Computed values

aqueous-phase Si–O bond scission by H3PO4 + H3O⁺ in the SiO2 model cluster Si(OH)2F-OSi(OH)3, 3 further explicit waters, etchant at 1 mol/L, its parts already together, associative path; ωB97M-V/C-PCM//B3LYP-D4 (remark: this method missed its lab check); Gibbs energy of the product complex relative to the separated reactants (25 °C) 42.1 kJ/mol
the reaction MoH2Cp2* → MoH2(Cp)* + (Cp)* on Mo(321) precovered with 6.6 CO per nm², 1.67 nm² cell; rev-vdW-DF2 (remark: this method missed its lab check on clean surfaces' barriers; the barrier may be too high, as the path starts above the reactants' lowest state); energy of the transition state relative to the gas-phase reactant -3.08 eV; energy of the transition state less that on the clean surface, both relative to the gas 1.47 eV
H interstitial in amorphous In-Hf-O (In:Hf = 5:1), 155-atom sample no. 5, Fermi level at the conduction band minimum, against ½H2; HSE06 (remark: a learned potential made the glass; not checked against measurements); formation energy at the most stable site (charge +1) -1.00 eV; formation energy at the most stable site (charge -1, counting only the hydride at -1) 0.72 eV; formation energy at the most stable site (charge -1, as a hydroxyl beside two trapped electrons) 0.25 eV
HNMe2 adsorbed on bare tetragonal SrTiO3(001), TiO2-ended, coverage 0.83 per nm², intact; ωB97M-V//r2SCAN+rVV10 (remark: the real surface's reconstruction is left out); adsorption energy (negative if bound) -1.63 eV
Si–B scission in SiF3–BH3⁻ by HF2⁻ in aqueous solution (cluster model for boron-doped Si), 3 further explicit waters, etchant at 1 mol/L, associative path; ωB97M-V/SMD//B3LYP-D4 (remark: this method missed its lab check; continuum solvation is poor at so high a charge); Gibbs energy barrier at 25 °C (largest rise from the reactants or any minimum reached first) 106.7 kJ/mol; log10 of the Eyring rate per bond in s⁻¹ (25 °C, 1 mol/L of etchant) -5.9; log10 of the second-order Eyring rate constant per bond in L mol⁻¹ s⁻¹ (25 °C, dilute limit) -5.9
transition state on the gas-phase abstraction pathway from Ga(C2H5)3 + O to Ga(CH3CH)(C2H5)2 + OH, triplet path; ωB97X-D3(BJ); magnitude of the imaginary frequency 1590 cm-1; Ga-O distance (additional bond between the two reactants) 1.87 Å; Ga-O Mayer bond order (additional bond between the two reactants) 0.87; C-O distance (additional bond between the two reactants) 2.38 Å; C-O Mayer bond order (additional bond between the two reactants) 0.13; total Hirshfeld charge on the first reactant's atoms 0.35 e
NH2 adsorbed on Ru(10-15) precovered with 1.2 dmbd per nm², 1.69 nm² cell, dmbd: 2,3-dimethylbutadiene; RPBE//rev-vdW-DF2 (remark: the same calculation in rev-vdW-DF2 missed its lab check on clean surfaces); formation energy (against NH3(g) and H2(g)) -0.79 eV
Al substituting for Si at the coincidence interface of tetragonal WSi2(110) with N-terminated TiN(111), one solute atom per 0.71 nm², matched at 4:9 surface cells, rotated by 0.2°, TiN strained by 1.2% and 0.4%; r2SCAN (remark: this method missed its lab check; an idealized interface, with no sites tried inside the TiN; may not be fully relaxed; the fracture surfaces are metastable); Rice-Wang change in the work of separation per solute atom (negative if embrittling) (solute on the WSi2 fracture surface) 0.39 eV; change in the work of separation per area (solute on the WSi2 fracture surface) 0.09 J/m²
orthorhombic iridium monosilicide (IrSi) [Pnma], antimony-on-iridium substitution, rich limits set by the pure elements or spontaneous vacancies, ignoring other compounds; PBEsol on r2SCAN geometries (remark: not checked against measurements); solution energy (Ir-rich, Sb from bulk Sb) 3.17 eV; solution energy (Si-rich, Sb from bulk Sb) 1.72 eV
aluminum vacancy with 3 incorporated hydrogen atoms near the interface of amorphous Al2O3 on amorphous InGaZnO4, 1.8 Å into the amorphous Al2O3 from interface 1; HSE06 (remark: one site in one model; includes a wider rearrangement of the stack; not checked against measurements); binding energy (positive if bound) relative to 3 separate atoms of interstitial H 5.2 Å into the amorphous Al2O3 (Fermi level at mid-gap of amorphous InGaZnO4) 3.23 eV; binding energy (positive if bound) relative to 3 separate atoms of interstitial H 5.2 Å into the amorphous Al2O3 (Fermi level at the CBM of amorphous InGaZnO4) 3.23 eV
freestanding (110)-oriented rutile SnO2 (P42/mnm) film 4 cation layers thick, 2×1 cell, with 2 NH3 taken up on each face per 43 Å² cell; r2SCAN+rVV10 (remark: not checked against measurements); effective coordination number in cation layer 1 (counted from the surface, mean of both faces) 6.0; effective coordination number in cation layer 2 (counted from the surface, mean of both faces) 6.0
metathesis reaction RuH2(O)F2 + SiH4 → RuH3(O)F + SiH3F in the gas phase; PBE0-D3(BJ)//ωB97X-D3(BJ) (remark: not checked against measurements; a species has a lower, rearranged form); activation enthalpy at 298 K (from separated reactants, singlet path) 23.8 kJ/mol
wurtzite AlN [P63mc], Li on Al's site next to Si on Al's site, charge 0, C1 symmetry, local vibrational mode: the 2nd highest of 2, mainly a stretch of N-Li, in a phonon gap; r2SCAN (remark: its lab check passed, but had no case like this); harmonic wavenumber 602 cm-1; harmonic wavenumber (¹⁵N in place of ¹⁴N at an N 1.95 Å from the defect's Li) 598 cm-1
A-type lanthanum oxide, defect pair of a nitrogen-on-oxygen substitution and a lanthanum vacancy defect, charge -3, spin 1/2, on the O site with 6 La at a mean 2.73 Å, about C1 symmetry, nucleus: O with 3 La at 2.28 to 2.31 Å, 3.44 Å from the atom with the most spin, mean of 2 alike; DD-PBE0 on HSE06 geometries; isotropic ¹⁷O hyperfine coupling a -1.96 MHz; axial ¹⁷O hyperfine coupling b (A∥ = a + 2b) -1.51 MHz; net spin on the atom (in its Voronoi cell) 0.010 electrons
trigonal Al3Cu2 [P-3m1], free-standing (11-20) slab, 0.61 nm thick,, 3 atomic layers; RPBE on rescaled r2SCAN geometries (remark: this method missed its lab check on elements' work functions); work function 4.41 eV
hydroxylated monoclinic HfO2(-111) surface (2.3 terminal OH/nm², 2.3 bridging OH/nm²), C atom (in CH3Cl2Si; bonded to 3 H and Si) of reacted SiMeCl3 (split into CH3Cl2Si (on Hf and O) and Cl (on Hf)), coverage 0.76 per nm²; PBEsol ΔSCF on r2SCAN+rVV10 geometries (remark: not checked against measurements; other products may be lower); core-level C 1s binding-energy shift (relative to C bonded to 3 H and Si in gaseous SiMeCl3) -1.36 eV